Calculated properties

Calculations on the reaction C11H26NSi* + H2 → C11H27NSi + H* at a full inhibitor layer of (dimethylamino)dimethyl(octyl)silane (bound by SiMe2(nOct)(NMe2) → SiC11H26N* + CH3*; 1.3 per nm²) on bare tungsten(110) (supercell area of 1.48 nm²) with r²SCAN+rVV10 (remark: this method missed its lab check on layers' densities and losses; the reference surface relaxed to a lower form) yield a final-state energy with products adsorbed, relative to reactants at infinite separation of 0.53 eV, an energy of the separated products relative to the separated reactants of 2.16 eV and an energy of desorption of the volatile product of 1.64 eV.
Calculations on the reaction O-H* + MoCl5 → O-MoCl4* + HCl at a full inhibitor layer of acetylacetone (enol) (bound by Hacac + OH* → C5H7O2* + H2O; 3.3 per nm²) on amorphous HfO2 with 6.7 OH per nm² (1.19 nm² cell) with HSE06-D3(BJ)//r²SCAN+rVV10 (remark: not checked against measurements; a product has no bond to the surface, and might desorb; a surface atom is drawn up, over an unknown barrier; one patch of a glass that a learned potential made) yield a final-state energy with products adsorbed, relative to reactants at infinite separation of -1.46 eV and an energy of the separated products relative to the separated reactants of -1.26 eV.